With HSE06, we obtain for Be on Si's site in 3C-SiC (F-43m) (3C polytype, charge -1, spin 1/2, about C3v symmetry, nucleus: C with 1 Be at 1.82 Å and 3 Si at 1.85 to 1.86 Å, 3.22 Å from the atom with the most spin, mean of 3 alike) an isotropic ¹³C hyperfine coupling a of 9.58 MHz, an axial ¹³C hyperfine coupling b (A∥ = a + 2b) of 4.04 MHz, a net spin on the atom (in its Voronoi cell) of 0.036 electrons, a net s spin on the atom (in its PAW sphere) of 0.002 electrons and a net p spin on the atom (in its PAW sphere) of 0.021 electrons.